crystal, symmetry, case, functional, remark, result, experiment
monoclinic barium bismuthate, C2/m, "ε_biax = +1.5% in the (001) plane, all other strains zero", r²SCAN, -, energy relative to the unstrained structure 5.375 meV atom⁻¹; mean biaxial stress (tension positive) 3.710 GPa, -
WMoO6, -, "sheet, +1.5% biaxial strain in its plane", HSE06, doubtful, electron affinity (EA) 7.96 eV, -
BaLi2S2, P-3m1, -, PBE+D3(BJ), -, cell volume per atom 22.3 Å³ per atom, -
GeSc2Te4, Cmme, -, PET-OMAD-S (machine-learned potential), -, Hill shear modulus 29.98 GPa; aggregate Young's modulus Y (VRH) 74.42 GPa; maximum phonon frequency at Γ (simulation cell) 238.9 1/cm; relative energy vs. I-4m2 ordering 5.439 meV atom⁻¹, -
Sr2ZrTiO6, Fm-3m, -, PBEsol, -, crystal density 5.275 g/cm^3; mean nearest-neighbor separation 2.137 Å; a-axis lattice constant 8.024 Å; ⟨d⟩ from the Sr site to its 8 NNs 2.837 Å, -
Sc5AlN6, C2/m, +2.25% [100] uniaxial strain, HSE06, -, computed band gap Eg 1.15 eV, -
InGa2AlO6, R3, -, HSE06@PBE, -, computed band gap Eg 3.99 eV, -
IrNiSi2, Pmn21, -, PET-OMAD-S (machine-learned potential), -, cell volume per atom 13.1 Å³ per atom, -
argutite (germania), -, -, r²SCAN+D3(BJ)-ATM, -, compression modulus 256 GPa, "bulk modulus = 258 GPa (rutile, K' assumed 7)"
GeSb2Se2Te2, -, "free-standing 2D crystal, uniaxially strained by -0.75% along a shortest lattice vector", rVV10, -, frequency of the lowest Γ-point optical mode (negative values denote imaginary frequencies) 28.36 1/cm, -
La6CdInC2, P4/mmm, (110) plane strained biaxially by +1.6%, MACE-MPA-0 (machine-learned potential), -, energy relative to the unstrained structure 3.779 meV atom⁻¹; mean biaxial stress (tension positive) 1.344 GPa, -
MnCoAgSn, F-43m, -0.8% [111] uniaxial strain, LDA, -, a-axis lattice constant 6.139 Å; crystal density 9.773 g/cm^3; mean nearest-neighbor separation 2.628 Å; min. Mn–1NN distance 2.610 Å; largest Mn–ligand distance in the first coordination shell 2.675 Å; strain averaged over the two transverse directions 0.281 %, -
ordered MoS0.5Se1.5, P-6m2, (0001) plane strained biaxially by -0.5%, MACE-MPA-0+D3(BJ) (machine-learned potential), -, cell volume per atom 19.4 Å³ per atom, -
CdIn2Se2Te2, C2, -1.5% [100] uniaxial strain, LDA, -, computed min. direct gap 0.491 eV, -
rock-salt TiN, Fm-3m, -2% uniaxial strain along [001], GFN1-xTB (tight binding), -, energy relative to the unstrained structure 2.889 meV atom⁻¹; tension-positive uniaxial stress -5.606 GPa, -
Cs2MoNaF6, Fm-3m, (111) plane strained biaxially by +2.4%, HSE06@PBE, -, computed band gap Eg 4.09 eV, -